Task: estimate the DFT-r2SCAN result for P<sub>Se</sub> (next to 3 Nb) in WNbS<sub>2</sub>Se<sub>2</sub> (P3m1, #156) (substituted fraction x = 1/8) (remark: doubtful: it includes the strain energy of another functional's geometry).
Answer: substitutional energy 1.66 eV

Task: estimate the r2SCAN+D3(BJ)-ATM result for Hf<sub>Zr</sub> in anatase-type ZrO<sub>2</sub> (I4<sub>1</sub>/amd, #141) (substituted fraction x = 1/18) (remark: doubtful: it includes the strain energy of another functional's geometry).
Answer: substitutional energy -0.21 eV

Q: What does PET-MAD-S 1.6 (machine-learned potential) give for As substituting for Te (site 2 of 2) in SnSb2Se2Te2 (R3m) (1 in 8) (remark: doubtful: it includes the strain energy of another functional's geometry)?
A: The substitutional energy is 0.36 eV.

Q: What does SevenNet-l3i5+D3(BJ) (machine-learned potential) give for Ge<sub>Ga</sub> in ordered In<sub>0.5</sub>Ga<sub>0.5</sub>Se (P6<sub>3</sub>mc, #186) (biaxial ε<sub>∥</sub> = -1.5% on (0001), doping level 1/8)?
A: The substitutional energy is 0.72 eV.

Q: What does r2SCAN+D3(BJ) give for Hf<sub>Bi</sub> in demicheleite-(I) (BiSI) (substituted fraction x = 1/8)?
A: The substitutional energy is -1.53 eV.

Task: estimate the MACE-MPA-0 (machine-learned potential) result for Se<sub>N</sub> (site 3 of 6) in In<sub>2</sub>Ga<sub>3</sub>AlN<sub>6</sub> (P3m1, #156) (substituted fraction x = 1/24).
Answer: substitutional energy 1.34 eV

Task: estimate the SevenNet-0 (machine-learned potential) result for Ru<sub>Ga</sub> in B2 CoGa (substituted fraction x = 1/16).
Answer: substitutional energy 0.97 eV

Task: estimate the DFT-PBEsol result for Zn<sub>Al</sub> (site 3 of 3) in ordered Ga<sub>0.5</sub>Al<sub>0.5</sub>As (P3m1, #156) (substituted fraction x = 1/9).
Answer: substitutional energy 1.09 eV